Calculated properties

| formula | space group | method | result |
|---|---|---|---|
| La2PdZn5 | Cmcm, No. 63 | r2SCAN | electrons per atom (filled shells, La 5d) 2.7; band centre from the Fermi level (filled shells, La 5d) -2.07 eV; electrons per atom (filled shells, La 4f) 0.2; band centre from the Fermi level (filled shells, La 4f) -1.50 eV; electrons per atom (filled shells, Pd 4d) 9.4; band centre from the Fermi level (filled shells, Pd 4d) -3.09 eV |
| Dy5S7 | C2/m | r2SCAN | electrons per atom (filled shells, Dy 5d) 1.9; electrons per atom (filled shells, S 3p) 4.7; band centre from the Fermi level (filled shells, S 3p) -4.44 eV |